Simulation summary

| Crystal | Space group | Functional | Constant-volume specific heat capacity at 298 K [J/g·K] |
|---|---|---|---|
| Al2Se3 (aluminium selenide) | Cc | r2SCAN+rVV10 | 0.384 |
| BaZnTe2O7 | Ama2 | DFT (r2SCAN) | 0.374 |
| K-dawsonite (potassium aluminum carbonate hydroxide) | - | DFT (r2SCAN) | 0.881 |
| CsRbSnTeS2 | C2/m | r2SCAN+rVV10 | 0.270 |